First-principles data

r²SCAN run on Mo2Co3Ir3 (space group P-6m2) finished: sizes of spin moments (with spin-orbit coupling, Mo) = 0.23 μB, sizes of spin moments (with spin-orbit coupling, Co) = 1.51 μB, net spin moment (with spin-orbit coupling) = 3.68 μB per formula unit
r²SCAN+U run on MnNbO4 (space group I-4m2) finished: mean Bader basin volume (Mn) = 8.3 Å³, mean Bader basin volume (Nb) = 9.0 Å³, mean Bader basin volume (O) = 14.2 Å³
r²SCAN run on TaMnCoIr (space group Pmmm) finished: electrons per atom (filled shells, Ir 5d) = 8.0, band centre from the Fermi level (filled shells, Ir 5d) = -4.12 eV
r²SCAN run on Hf2ZrPd (space group P4/mmm) finished: states at Fermi level with spin-orbit coupling = 0.82 per eV per atom
r²SCAN run on Co2Ni7Pt2 (space group C2/m) finished: mean Bader charge (Co) = 0.17 e, mean Bader charge (Ni) = 0.11 e, mean Bader charge (Pt) = -0.56 e
r²SCAN run on ZnSbF5 (space group C2/c) finished: elastic constant (C11) = 66.8 GPa, elastic constant (C12) = 14.2 GPa, elastic constant (C13) = 38.2 GPa, elastic constant (C22) = 64.9 GPa, elastic constant (C23) = 34.2 GPa, elastic constant (C33) = 123 GPa
HSE06 run on CsRb3K2F6 (space group C2/m) finished: computed least direct gap = 7.58 eV, computed band gap with spin-orbit coupling = 7.55 eV
r²SCAN run on Ba2SrUO6 (space group R-3) finished: quadrupole coupling size (O) = 0.593 MHz, highest NQR line (O) = 0.163 MHz
r²SCAN run on SnIrS (space group P21/c) finished: volume = 19.0 Å³ per atom
r²SCAN run on Y2Co3Ni (space group R-3m) finished: net magnetic moment = 0.52 μB per atom
r²SCAN run on GdBi3V4O16 (space group C222) finished: net magnetic moment = 0.29 μB per atom
r²SCAN run on gadolinium niobate (space group I41/a) finished: distance to the next valence band of its spin = 0.00 eV
HSE06 run on barium carbonate (space group R3m) finished: computed band gap = 6.42 eV
r²SCAN run on Y3Al4Si2 (space group P-62m) finished: interband ε2 (3 eV) = 20, interband ε2 (5 eV) = 6.9
r²SCAN run on Pd8Cu2Al (space group C2/m) finished: resistivity times mean free path along worst axis = 17.0 ×10⁻¹⁶ Ω m²
r²SCAN shifted to the HSE06 gap+SOC run on BiPS4 (space group Ibca) finished: refractive index at 589 nm (along a) = 3.47, refractive index at 589 nm (along b) = 3.53, refractive index at 589 nm (along c) = 3.33
r²SCAN+rVV10 run on C4H5IN4O2 (space group P-1) finished: mean Bader charge (C) = 0.38 e, mean Bader charge (H) = 0.06 e, mean Bader charge (O) = -0.49 e, mean Bader charge (N) = -0.30 e, mean Bader charge (I) = 0.40 e
r²SCAN+rVV10 run on ThGeI6 (space group P-31m) finished: electron density of states mass = 1.9 m_e, effective density of conduction states at 300 K = 6.4e+19 per cm³, distance to the next conduction band = 0.29 eV, hole mass = 1.1 m_e, hole density of states mass = 2.3 m_e, effective density of valence states at 300 K = 8.5e+19 per cm³
r²SCAN run on ZrNi6Ga (space group P4/mmm) finished: bulk modulus = 195 GPa
r²SCAN run on Hf4IrAs (space group P4/mcc) finished: colour CIELAB (L*) = 75, colour CIELAB (a*) = 4, colour CIELAB (b*) = 1, colour CIELAB (C*) = 4
r²SCAN run on HfZn12 (space group I4/mmm) finished: nearest neighbours (Zn–Zn) = 2.52 Å, nearest neighbours (Hf–Zn) = 3.01 Å
r²SCAN run on Ti12Sn3Bi (space group Pmmm) finished: field gradient Vzz (Bi) = 3.39 ×10²¹ V/m², field gradient's asymmetry (Bi) = 0.29, quadrupole coupling size (Bi) = 34.6 MHz, highest NQR line (Bi) = 5.73 MHz
r²SCAN+rVV10 run on La3NiBi (space group Pnma) finished: mean Bader charge (La) = 1.15 e, mean Bader charge (Ni) = -1.78 e, mean Bader charge (Bi) = -1.67 e
r²SCAN run on ScRu2B3 (space group Cmcm) finished: permittivity at 633 nm (ε1) = 20, permittivity at 633 nm (ε2) = 22